Task: estimate the PBEsol ΔSCF on HSE06 geometries result for a Hf atom (bonded to 6 O at 2.10 to 2.60 Å and 1 Hf at 3.56 Å; 1.8 Å from the defect's centre; 6.4 Å into the monoclinic HfO2 from the other interface) at an O vacancy (charge -2; 5.9 Å into the monoclinic HfO2 from the interface) in a stack of m-HfO<sub>2</sub>(001) on a-SiO<sub>2</sub> (remark: atoms' shifts narrowly missed their lab check; one small model of the interface; the frozen core made Hf's shifts 21% too large in test molecules).
Answer: Hf 4f BE shift vs. the same atom without the defect -1.59 eV, ΔE<sub>B</sub>^initial(Hf 4f) vs. the same atom without the defect -0.73 eV and final-state component of the Hf 4f CLS vs. the same atom in the defect-free cell -0.86 eV

Q: What does PBEsol ΔSCF on HSE06 geometries give for a Hf atom (bonded to 7 O at 2.02 to 2.50 Å and 1 Cl at 2.52 Å; bonded to the added Cl; 0.7 Å into the orthorhombic Hf0.5Zr0.5O2 from the interface) at an O vacancy with added Cl (charge +1; 0.6 Å into the orthorhombic Hf0.5Zr0.5O2 from the interface) in a stack of orthorhombic Hf0.5Zr0.5O2(100) on amorphous SiO2 (remark: atoms' shifts narrowly missed their lab check; one small model of the interface; the alloy is an ordered stand-in; the frozen core made Hf's shifts 21% too large in test molecules)?
A: The Hf 4f BE shift vs. the same atom without the defect is 0.55 eV, the ΔE<sub>B</sub>^initial(Hf 4f) vs. the same atom without the defect is 0.67 eV and the final-state component of the Hf 4f CLS vs. the same atom in the defect-free cell is -0.12 eV.

Task: estimate the PBEsol ΔSCF on r2SCAN geometries result for the Sc-vacancy pair (Sc<sub>Hf</sub>–Vac<sub>O</sub>) in ordered Hf<sub>0.5</sub>Zr<sub>0.5</sub>O<sub>2</sub> (#7) (polar orthorhombic phase, Hf and Zr in alternate (001) planes, charge +1, on the O site with 2 Hf at 2.04 to 2.13 Å and 1 Zr at 2.17 Å, atom: Hf with 6 O at 2.00 to 2.23 Å, 2.4 Å from the defect) (remark: such values missed their lab check, which had only other elements; the frozen core may make Hf's shifts 10 to 20% too large).
Answer: ΔBE(Hf 4f) vs. defect-free bulk 0.11 eV

Task: estimate the r2SCAN ΔSCF result for the Hf-vacancy pair (Hf<sub>Y</sub>–Vac<sub>O</sub>) in cubic yttria (charge +1, on the Y site with 6 O at 2.25 to 2.33 Å, atom: Hf with 5 O at 2.07 to 2.19 Å, part of the defect) (remark: such values missed their lab check, which had only other elements; the frozen core may make Hf's shifts 10 to 20% too large).
Answer: Hf 4f core-level shift with respect to Hf_Y in the +1 charge state -0.73 eV, Hf 4f BE shift due to initial-state effects, relative to the Hf-on-Y defect at q = +1 -0.17 eV and final-state screening term in ΔE<sub>B</sub>(Hf 4f) relative to Hf_Y(q = +1) -0.56 eV

Task: estimate the r2SCAN ΔSCF result for the Ca-vacancy pair (Ca<sub>Hf</sub>–Vac<sub>O</sub>) in m-hafnia (charge -2, on the O site with 3 Hf at 2.04 to 2.14 Å, atom: Hf with 6 O at 2.06 to 2.40 Å, 1.9 Å from the defect) (remark: such values missed their lab check, which had only other elements; the frozen core may make Hf's shifts 10 to 20% too large).
Answer: ΔBE(Hf 4f) vs. defect-free bulk -1.07 eV, Hf 4f initial-state CLS vs. defect-free bulk -0.60 eV and final-state contribution to the Hf 4f core-level shift relative to the perfect crystal -0.47 eV

Q: What does PBEsol ΔSCF on HSE06 geometries give for a Hf atom (bonded to 6 O at 2.02 to 2.23 Å; 5.7 Å from the defect's centre; 4.8 Å into the amorphous Hf0.5Zr0.5O2 from the SiO2/Hf0.5Zr0.5O2 interface nearest the channel's upper face) at interstitial H (charge +1; 1.4 Å into the amorphous Hf0.5Zr0.5O2 from the SiO2/Hf0.5Zr0.5O2 interface nearest the channel's lower face) in a stack of Hf<sub>0.5</sub>Zr<sub>0.5</sub>O<sub>2</sub> on Si(001) with an interfacial SiO<sub>2</sub> layer (remark: atoms' shifts narrowly missed their lab check; one small model of the interface; a final state kept from drawing electrons into an empty level; the frozen core made Hf's shifts 21% too large in test molecules)?
A: The Hf 4f BE shift (reference: mean peak position inside the amorphous Hf<sub>0.5</sub>Zr<sub>0.5</sub>O<sub>2</sub>, defect absent) is 0.21 eV, the initial-state Hf 4f CLS vs. the mean line of the defect-free a-Hf<sub>0.5</sub>Zr<sub>0.5</sub>O<sub>2</sub> interior is 0.22 eV and the final-state term in ΔE<sub>B</sub>(Hf 4f), taking the interior mean of the defect-free amorphous Hf<sub>0.5</sub>Zr<sub>0.5</sub>O<sub>2</sub> as zero is -0.01 eV.